{"compound": "Ni3InSnS2", "space_group": "R-3m", "system": "neutral In vacancy, 28-atom cell", "method": "DFT-LDA", "N(E) within ~0.4 eV of E_F [states/eV per atom]": 0.497}
{"compound": "tetragonal Ga3MnNi2(110) slab", "space_group": "P4/mmm", "system": "3.9 Å film", "method": "r2SCAN meta-GGA", "electron work function [eV]": 4.55}
{"compound": "rhombohedral I6KLaLi2", "space_group": "R3", "method": "BLYP+D3(BJ)", "average volume per atom [Å³/atom]": 35.8}
{"compound": "orthorhombic CsHgSe3Y(110) slab", "space_group": "Cmcm", "system": "4.1 Å film", "method": "PET-OMat-S+D3(BJ) (machine-learned potential)", "surface formation energy [J/m²]": 0.56}
{"compound": "tetragonal Cu5Rh4", "space_group": "I4/mmm", "system": "point defect V_Cu^0 (next to 4 Cu and 8 Rh), 27-atom cell, Rh-rich", "method": "HSE06 hybrid DFT", "remark": "doubtful: it includes the strain energy of another functional's geometry", "E_f [eV]": 1.51}
{"compound": "monoclinic GeSbTe3", "space_group": "P21/m", "method": "HSE06 hybrid DFT", "remark": "doubtful", "N(E) within ~0.2 eV of E_F [states/eV per atom]": 0.468}
{"compound": "ZrTiFe2Ir2Al2", "space_group": "P-4m2", "system": "neutral Ir-on-Al antisite (site 1 of 2), 32-atom cell", "method": "r2SCAN+rVV10", "remark": "doubtful: the moment doesn't fit the electron count, so bands are partly filled on this k-mesh", "total magnetic moment per cell [μ_B]": 2.979, "largest atomic spin magnetic moment [μ_B]": 1.650}
{"compound": "hexagonal GeRh2SiZn4", "space_group": "P-6m2", "system": "point defect Pt_Rh (next to 3 Ge and 8 Zn), 1 in 8", "method": "BLYP", "remark": "doubtful: it includes the strain energy of another functional's geometry", "substitution energy E_sub [eV]": 0.10}
{"compound": "tetragonal LaSiZn3(100) slab", "space_group": "I4mm", "system": "8.3 Å film", "method": "DFT (PBEsol)", "electron work function [eV]": 3.77}
{"compound": "orthorhombic Ag2RaSe4Sn", "space_group": "I222", "method": "HSE06 hybrid DFT", "calculated bandgap energy [eV]": 1.13}
{"compound": "tetragonal Cu2LaLuO2Se2", "space_group": "P4mm", "system": "point defect Cl_O, 1 in 8", "method": "r2SCAN+D3(BJ)-ATM", "substitution energy E_sub [eV]": 5.11}
{"compound": "monoclinic MnSe3Sn4Te2", "space_group": "Cm", "method": "DFT (PBEsol)", "largest atomic spin magnetic moment [μ_B]": 4.187, "alloy formation enthalpy from the I4 parent compounds MnSn4Te5 and MnSn4Se5 [meV atom⁻¹]": 19.15}